Computed values

Task: estimate the HSE06 hybrid DFT result for Ge on Si's site with added H near the interface of nitrided SiO2 on the polar faces of 4H-SiC (3.2 Å into the 4H-SiC from interface 1, the Si face, (0001), of 4H-SiC against nitrided SiO2) (remark: one site in one model; this method missed its lab check).
Answer: thermodynamic transition level ε(+1/-1) relative to the 4H-SiC valence band maximum 2.03 eV